Calculated properties

MgZnSe2 (space group Pna21) by r2SCAN+rVV10 → magnitude of the Zn quadrupole coupling constant 0.370 MHz, max. NQR freq. (Zn) 0.107 MHz
Sr$_{3}$Ga$_{2}$Ge$_{3}$ (space group Cmcm) by r²SCAN → avg. Bader vol. (Sr) 20.8 Å3, avg. Bader vol. (Ga) 21.9 Å3, avg. Bader vol. (Ge) 32.3 Å3
TeO2 (space group Fdd2) by r²SCAN → G 23.7 GPa, E-modulus 59.0 GPa, lateral contraction ratio ν 0.24, density 5.53 g/cm^3, bulk modulus under hydrostatic loading 33.3 GPa, universal anisotropic index 10 [expt.: TeO2 (amorphous): Young's modulus 50.7 GPa (298 K, ultrasonic), Poisson's ratio 0.233 (298 K, ultrasonic); TeO2 (paratellurite, P41212): shear modulus 20.4 GPa (298 K, isotropic average), density 5.9 g/cm³ (single crystal, 293 K), bulk modulus 43.7 GPa (298 K, adiabatic)]
MgRuSn (space group Imma) by r²SCAN → shortest Mg–Ru distance 2.70 angstrom, shortest Ru–Sn distance 2.70 angstrom